crystal; symmetry; system; method; remark; result
hexagonal hafnium diboride (HfB2); P6/mmm; vacancy-assisted Ag migration, replacing hafnium, with a hafnium-site vacancy as its partner; r2SCAN; -; "Bader charge of Ag (at the transition state) 0.02 e; magnetic moment of Ag (at the transition state) 0 μB; relaxation volume (at the transition state) 5.5 Å³; shortest Ag-B distance (at the transition state) 2.30 Å; shortest Ag-Hf distance (at the transition state) 2.67 Å"
TiO2:Zn,Sb (rutile, 2 Zn_Ti + 4 Sb_Ti in 12 f.u.); -; lowest arrangement found, stress-free, space group Cmmm, the ideal rutile cell's axes a ≤ b; r2SCAN+rVV10; not checked against measurements; "lattice constant a 4.624 Å; lattice constant b 4.624 Å; lattice constant c 3.042 Å; volume per formula unit 32.53 Å³"
2H-tungsten diselenide; -; Re_W, overall spin moment 0 μB when the defect charge is +1, 1 μB when it is 0; DD-r2SCAN; such values missed their lab check; "vertical photoionization energy (electron release from charge 0) 0.63 eV; vertical emission energy if radiative (hole capture at charge 0) 0.81 eV"
reaction of HF(aq) with the low-k SiOCH model cluster Si(CH3)(OH)2-CH3 that cleaves the Si–C bond; -; cluster + 3 explicit waters, 1 mol dm⁻³ etchant, competing non-lowest path, dissociative; PBE0-D3(BJ)/SMD//B3LYP-D4; "this method missed its lab check; rough, as a constrained structure stands in for a saddle"; Gibbs energy barrier at 25 °C (largest rise from the reactants or any minimum reached first) 160.3 kJ/mol
vacancy-compensated Tm-doped Hf0.5Zr0.5O2 (monoclinic, P21/c) with 12.5% Tm on cation sites and 3.12% vacancies on O sites; -; zero external stress, random alloy modelled by one Hf14Zr14Tm4O62 SQS; r2SCAN+rVV10; not checked against measurements; mean optical permittivity 4.59
gas-phase oxidative addition Ir(acac)(cod) + N2H4 → Ir(acac)(NH2)2(cod); -; acac: acetylacetonate, cod: 1,5-cyclooctadiene; ωB97X-D3(BJ); -; "N-N distance (broken bond, in the product) 2.70 Å; N-N Mayer bond order (broken bond, in the product) 0.00; Ir-N distance (shorter new bond in the product) 2.03 Å; Ir-N Mayer bond order (shorter new bond in the product) 1.02; Ir-N distance (longer new bond in the product) 2.05 Å; Ir-N Mayer bond order (longer new bond in the product) 1.07"
H/Ge(100)-(2×1) with H-Ge-Ge-H dimers; -; etch step (*Ge)2(*GeH)GeCl + HCl(g) → (*Ge)(*GeH)GeCl2 + *GeH (HCl breaking the Ge-Ge back bond), lateral cell size: 1.28 nm²; transition-state theory on HSE06-D3(BJ)//r2SCAN+rVV10; r2SCAN+rVV10 missed its lab check on barriers; "log10 of the rate of crossing the barrier in s⁻¹ (from the gas at 1 Torr, per free site, 25 °C) -18.9; log10 of the rate of crossing the barrier in s⁻¹ (from the gas at 1 Torr, per free site, 250 °C) -9.5; log10 of the rate of crossing the barrier in s⁻¹ (from the gas at 1 Torr, per free site, 600 °C) -4.4; log10 of the rate constant of crossing the barrier in s⁻¹ (from the adsorbed state, 25 °C) -14.4; log10 of the rate constant of crossing the barrier in s⁻¹ (from the adsorbed state, 250 °C) -3.0; log10 of the rate constant of crossing the barrier in s⁻¹ (from the adsorbed state, 600 °C) 3.1"
W substituting for Al at the Σ9 (221)[1-10] symmetric tilt grain boundary in CsCl-type NiAl; -; 1.35 solute atoms per nm²; LAK + Landauer transport; "the same calculation in r2SCAN missed its lab check on pure metals' clean boundaries; a lower structure may exist; may not be converged"; "specific resistance added to the clean boundary's 0.1 fΩ m²; specific resistance 1.28 fΩ m²; mean electron reflection probability 57.5 %; Landauer conductance per area 0.4502 ×10¹⁵ S/m²"